DFT results

r2SCAN on HSE06 geometries run on alpha-quartz SiO2 (P3221), Tc on Si's site, charge +1, spin 1, about C2 symmetry, nucleus: O with 1 Si at 1.66 Å and 1 Tc at 1.80 Å, 1.8 Å from the atom with the most spin, mean of 2 alike (remark: in a test radical the isotropic part was over 25% off the all-electron value) finished: ¹⁷O hyperfine coupling (A_xx + A_yy + A_zz)/3 = -11.2 MHz, ¹⁷O anisotropic HFCC A_aniso (A∥ = A_iso + 2A_aniso) = 6.03 MHz
transition-state theory on PBEsol with r2SCAN+rVV10's prefactor run on isolated Ag adatom at the A step of stepped Os(0001) (square microfacet) (remark: the same calculation in r2SCAN+rVV10 missed its lab check on barriers) finished: per-path rate constant for interlayer hopping down the step at 25 °C = 3.1e+08 s⁻¹, per-path rate constant for interlayer hopping down the step at 100 °C = 1.7e+09 s⁻¹, per-path rate constant for interlayer hopping down the step at 250 °C = 1.1e+10 s⁻¹, per-path rate constant for interlayer hopping down the step at 400 °C = 3.2e+10 s⁻¹
RPBE//rev-vdW-DF2 run on reaction AlH3(N(CH3)3)* → AlH3* + N(CH3)3* on Rh(111) precovered with 1.9 acac per nm², 1.57 nm² cell, acac: acetylacetonate (remark: the barrier may be too high, as the path starts above the reactants' lowest state; the clean surface was searched harder than the layer; only an estimate, as no saddle converged; the clean surface's cell may differ in width) finished: coverage-induced shift of the transition-state energy from its clean-surface value, both relative to the gas phase = 1.67 eV
r2SCAN+rVV10 with PBEsol's Born charges and ε∞ run on perovskite SrTiO3 with 6 Ca for Sr and 6 Zr for Ti in 8 formula units, one quasi-random cell, stress-free, space group P1, pseudocubic axes a ≤ b ≤ c, single domain at 0 K and fixed strain (remark: not checked against measurements; the perovskite cell's tilts and polarity may come from its cation order; the cell is polar, so this may be a frozen ferroelectric's response; omits the quantum motion that keeps real SrTiO3 non-polar) finished: large-signal permittivity along a over ±1 MV/cm = 61.6, induced polarization along the a axis at 1 MV/cm for the stiffer field polarity = 5.00 μC cm⁻², ESD at 1 MV/cm along a (stiffer bias polarity) = 2.43 J/cm³, induced polarization P_ind (1 MV/cm, E ∥ a, softer sense) = 5.72 μC cm⁻², volumetric energy density on charging to 1 MV cm⁻¹ in the dielectrically softer sense along a = 2.89 J/cm³